The (110) surface of zinc-blende AlAs [F-43m] (6.0 Å film) was studied in DFT-PBEsol, where its E$_{surf}$ equals 0.86 J m⁻².
Within SevenNet-0 (machine-learned potential), the (100) surface of In2GaP3 [Imm2] (8.1 Å film) is found to have an E$_{surf}$ of 0.55 J m⁻².
Within DFT-PBEsol, the rock-salt indium monophosphide(001) surface (13.8 Å film) (remark: doubtful: it includes the strain energy of another functional's geometry) is found to have an E$_{surf}$ of 0.51 J m⁻². In the lab, InP (F-43m) shows a surface energy of 0.86 J/m² (single crystal, (110) face, indentation bend fracture).
Within DFT-PBEsol, the orthorhombic PdCoGe$_2$(100) surface [Pmn2$_1$] (8.5 Å film) is found to have an E$_{surf}$ of 1.68 J m⁻².
Within LAK, the zinc-blende aluminium nitride(110) surface (6.2 Å film) (remark: doubtful: it includes the strain energy of another functional's geometry) is found to have an E$_{surf}$ of 2.46 J m⁻².
Within DFT-PBEsol, the rhombohedral RuMgN$_2$(11-20) surface [R3m] (9.8 Å film) (remark: doubtful: it includes the strain energy of another functional's geometry) is found to have an E$_{surf}$ of 0.67 J m⁻².
Within DFT-PBE, the (11-20) surface of WAlN2 [P3m1] (8.9 Å film) (remark: doubtful: it includes the strain energy of another functional's geometry) is found to have an E$_{surf}$ of 1.37 J m⁻².
the trigonal SnGe$_2$Se$_2$Te(11-20) surface [P3m1] (4.2 Å film) was studied in DFT (r2SCAN) (remark: doubtful: it includes the strain energy of another functional's geometry), where its E$_{surf}$ equals 0.18 J m⁻².